Computed values

r²SCAN gives LaLuPS (No. 160) a density of states within about 0.2 eV of the Fermi level of 0.328 states/eV per atom, a mean Fermi velocity of 7.016 10⁵ m/s, a Drude plasma energy (mean over directions) of 4.710 eV, a Drude plasma energy (in the basal plane) of 4.688 eV, a Drude plasma energy (along c) of 4.754 eV and a resistivity times mean free path, ρλ (mean over directions) of 17.38 10⁻¹⁶ Ω m².

r²SCAN gives AuInZr (No. 186) a density of states within about 0.2 eV of the Fermi level of 0.272 states/eV per atom, a Drude plasma energy (mean over directions) of 1.989 eV, a Drude plasma energy (in the basal plane) of 2.147 eV, a Drude plasma energy (along c) of 1.629 eV, a resistivity times mean free path, ρλ (mean over directions) of 46.31 10⁻¹⁶ Ω m² and a resistivity times mean free path, ρλ (in the basal plane) of 45.61 10⁻¹⁶ Ω m².

r²SCAN predicts that AlRh3Sr2 (No. 166) (with the lattice vectors of Ca2Rh3Al) has a density of states within about 0.2 eV of the Fermi level of 0.364 states/eV per atom, a Drude plasma energy (mean over directions) of 4.096 eV, a Drude plasma energy (in the basal plane) of 4.003 eV, a Drude plasma energy (along c) of 4.277 eV, a resistivity times mean free path, ρλ (mean over directions) of 17.17 10⁻¹⁶ Ω m² and a resistivity times mean free path, ρλ (in the basal plane) of 17.49 10⁻¹⁶ Ω m².

r²SCAN gives InSrZn2 (No. 216) (with the lattice vectors of SrMg2In) a density of states within about 0.2 eV of the Fermi level of 0.460 states/eV per atom, a Drude plasma energy (mean over directions) of 6.052 eV and a resistivity times mean free path, ρλ (mean over directions) of 13.35 10⁻¹⁶ Ω m².

vdW-DF3-opt2 predicts that Se4Te2TiW2 (No. 156) has a density of states within about 0.2 eV of the Fermi level of 0.478 states/eV per atom.

r2SCAN+D3(BJ) predicts that MoS3SeTi (No. 156) has a density of states within about 0.2 eV of the Fermi level of 0.351 states/eV per atom.

TM predicts that indium(I) selenide (No. 164) (-1.5% (11-20) biaxial strain, out-of-plane dimension fixed) has a density of states within about 0.2 eV of the Fermi level of 0.329 states/eV per atom and a mean Fermi velocity of 9.638 10⁵ m/s.

HSE predicts that Ta2V3 (No. 69) (pressurized to 4 GPa) has a density of states within about 0.2 eV of the Fermi level of 0.949 states/eV per atom.

WC gives cubic rhenium trioxide (No. 221) (+1.5% uniaxial deformation along [111], cell otherwise fixed) a density of states within about 0.2 eV of the Fermi level of 0.225 states/eV per atom, a mean Fermi velocity of 8.551 10⁵ m/s, an energy relative to the unstrained cell of 3.246 meV/atom and a uniaxial stress, positive in tension of 5.080 GPa.

rVV10 predicts that Mo3SSe3Te2 (No. 156) (with the lattice vectors of Zr3SSe3Te2) has a density of states within about 0.2 eV of the Fermi level of 0.684 states/eV per atom, a spin polarisation near the Fermi level of 30.35 % and a largest spin moment on one atom of 1.746 μB.

mBEEF predicts that MgNi2Zn3 (No. 191) has a density of states within about 0.2 eV of the Fermi level of 0.400 states/eV per atom.

optB88-vdW gives Ti4BN3 (Pm-3m) a density of states within about 0.2 eV of the Fermi level of 0.372 states/eV per atom.